Formula & Case & Theory & Wiberg bond order between gold and the coordinating oxygen of the ligand & Au–O(H2O) WBI \\
\hline
[Au(NO$_3$)(H$_2$O)](aq) & linear, singlet, ligand bound by 1 O; ligand, in any protonation state: nitrate & ωB97M-V/SMD//B3LYP-D4 with no outer waters & 0.35 & 0.30 \\